diffusion of the Co vacancy along the coincidence interface of B20 CoSi(001) with N-terminated TiN(111), 6:15 supercell match, relative rotation 0°, with the strain (1.5% and -2.4%) applied to TiN by RPBE (remark: the same calculation in r2SCAN missed its lab check; an idealized interface; not relaxed in its magnetic state; the saddle's electronic state is unsure; the interface was relaxed in a higher electronic state) → minimum migration barrier over directions, relative to the bulk value -1.24 eV, migration barrier in the easiest direction minus the bulk's, plus the segregation energy -1.99 eV
diffusion of the Co self-interstitial along the coincidence interface of Si-terminated CoSi2(111) with two sheets of graphene, graphene strained by 0.1% and 0.1% to fit a 3:7 surface-cell match at 10.9° rotation by RPBE+D4 (remark: the same calculation in r2SCAN missed its lab check; an idealized interface; not relaxed in its magnetic state; a lower path may exist; its dispersion energy is unsure) → minimum migration barrier over directions, relative to the bulk value -0.70 eV, migration barrier in the easiest direction minus the bulk's, plus the segregation energy -0.86 eV
diffusion of the Al self-interstitial along the coincidence interface of NiAl(110) with two sheets of graphene, graphene strained by 0.8% and -1.2% to fit a 9:20 surface-cell match at 30° rotation by r2SCAN+rVV10 (remark: the same calculation in r2SCAN missed its lab check; an idealized interface; the defect's lowest form includes an antisite, and might come apart) → minimum migration barrier over directions, relative to the bulk value 0.34 eV, migration barrier in the easiest direction minus the bulk's, plus the segregation energy -4.47 eV
diffusion of the Ni self-interstitial along the coincidence interface of Si-terminated NiSi2(111) with Si-terminated 3C-SiC(111), 9:13 supercell match, relative rotation 13.9°, with the strain (2.9% and 2.9%) applied to SiC by DFT-r2SCAN (remark: this method missed its lab check; an idealized interface; the defect's lowest form includes an antisite, and might come apart; a path might leave an antisite behind) → minimum migration barrier over directions, relative to the bulk value 0.53 eV, migration barrier in the easiest direction minus the bulk's, plus the segregation energy -1.07 eV